compound & functional & remark & result & expt. \\
\hline
Ni3Sb on BP(001) & r2SCAN with HSE06 band edges & this method failed its lab check & ΦBn 1.39 eV; ΦBp 0.56 eV & - \\
Pm-3m LuPd(100) on Cm AlGa3N4(010) [wurtzite (11-20)] & r2SCAN+rVV10 with HSE06 band edges & this method failed a lab check: a barrier's change between two metals on one substrate & ΦBn 0.96 eV; ΦBp 2.77 eV & - \\
ScRh3 (100) (Pm-3m)/RbTmS2 (10-11) (R-3m) Schottky contact & r2SCAN+rVV10 with HSE06 band edges & this method failed a lab check: a barrier's change between two metals on one substrate; 4f levels left out & ΦBn 1.36 eV; ΦBp 1.82 eV & - \\
Fm-3m VN(100) on Pnnm OsP2(101) & r2SCAN+rVV10 with HSE06 band edges & this method failed a lab check: a barrier's change between two metals on one substrate & ΦBn 0.97 eV; ΦBp 0.41 eV & - \\
interface between Bi (0001) and ZnO (11−20) & r2SCAN+rVV10 with HSE06 band edges & - & ΦBn 0.20 eV & - \\
Pt on Ge(001) & r2SCAN with HSE06 band edges & - & ΦBn 0.60 eV; ΦBp 0.06 eV & Pt on Ge: Schottky barrier for electrons = 0.57 eV (single crystal, (100) face, n-type, sputtered Pt, ideality factor 1.08, I-V) \\
CuSe2 (001) (Pnnm)/Ag3PS4 (110) (Pmn2_1) Schottky contact & r2SCAN+rVV10 with HSE06 band edges & this method failed a lab check: a barrier's change between two metals on one substrate & ΦBn 1.79 eV; ΦBp 0.51 eV & - \\
NbTe4 (100) (P4/mcc)/ZrO2 (11-1) (P2_1/c) Schottky contact & r2SCAN+rVV10 with HSE06 band edges & this method failed a lab check: a barrier's change between two metals on one substrate & ΦBn 2.65 eV; ΦBp 2.55 eV & - \\
interface between a-Ta0.8Dy0.2O1.97N0.22 and 4H-SiC & r2SCAN with hybrid band edges & a learned potential made the glass; this method failed a lab check: barrier for electrons; 4f levels left out & electron barrier from 4H-SiC into Ta0.8Dy0.2O1.97N0.22 0.10 eV & - \\
TaSi2–Ga2AsSb (001) interface & r2SCAN with HSE06 band edges & this method failed a lab check: a barrier's change between two contacts on one III–V crystal; this method failed a lab check: a barrier's change between two nitrides or other such compounds on Si or Ge & ΦBn 0.06 eV; ΦBp 0.35 eV & - \\
Fm-3m Ag(111) on I4/mcm Ba3SiO5(112) & r2SCAN+rVV10 with HSE06 band edges & this method failed a lab check: a barrier's change between two metals on one substrate & ΦBn 4.27 eV; ΦBp 0.67 eV & - \\
W5Si3–H-terminated diamond (100) interface & r2SCAN with HSE06 band edges & this method failed its lab check & ΦBn 4.94 eV; ΦBp 0.35 eV & - \\
VN (100) (Fm-3m)/Cu3NbSe4 (100) (P-43m) Schottky contact & r2SCAN+rVV10 with HSE06 band edges & this method failed a lab check: a barrier's change between two metals on one substrate & ΦBn 0.53 eV; ΦBp 1.62 eV & - \\
In(101) on YVO4(110) (zircon structure) & r2SCAN+rVV10 with HSE06 band edges & - & ΦBn 0.29 eV & - \\
interface between a-HfO2 and GaN & r2SCAN with hybrid band edges & a learned potential made the glass; this method failed a lab check: barrier for electrons & electron barrier from GaN into HfO2 2.057 eV & the interface of GaN with HfO2: conduction band offset = 1 eV (HfO2's edge is the higher, plasma-enhanced ALD film, in situ XPS/UPS) \\
HfGe–Ge (111) interface & r2SCAN with HSE06 band edges & - & ΦBn 0.10 eV; ΦBp 0.55 eV & - \\
Fd-3m MgCu2(100) on P21/c ZnAs2(100) & r2SCAN+rVV10 with HSE06 band edges & this method failed a lab check: a barrier's change between two metals on one substrate & ΦBn 0.44 eV; ΦBp 0.44 eV & - \\
interface between a-AlO1.29N0.14 and monolayer MoSe2 & r2SCAN with hybrid band edges & a learned potential made the glass; this method failed its lab check & electron barrier from MoSe2 into AlO1.29N0.14 1.577 eV; hole barrier from MoSe2 into AlO1.29N0.14 3.103 eV & - \\
NiAl(110) on ZrO2(101) (tetragonal zirconia structure) & r2SCAN+rVV10 with HSE06 band edges & - & ΦBn 1.55 eV & - \\
Nb3Au2–O-terminated diamond (100) interface & r2SCAN with HSE06 band edges & this method failed its lab check & ΦBn 3.18 eV; ΦBp 2.12 eV & - \\
W2B (101) (I4/mcm)/ZnS (110) (F-43m) Schottky contact & r2SCAN+rVV10 with HSE06 band edges & this method failed a lab check: a barrier's change between two metals on one substrate & ΦBn 1.21 eV; ΦBp 2.19 eV & - \\
CoP–ZnO (000-1) interface & r2SCAN with HSE06 band edges & this method failed its lab check & ΦBn -0.12 eV; ΦBp 2.62 eV & - \\
Tl(0001) on LiNbO3(11−20) (lithium niobate structure) & r2SCAN+rVV10 with HSE06 band edges & - & ΦBn 0.63 eV & - \\
Ca5Ag3–O-terminated diamond (100) interface & r2SCAN with HSE06 band edges & this method failed its lab check & ΦBn 3.74 eV; ΦBp 1.56 eV & - \\